a Tl₃Ca electrode on amorphous Al₂O₃ was studied in r2SCAN with HSE06 band edges (remark: a learned potential made the glass; doubtful), where its hole injection barrier equals 4.945 eV.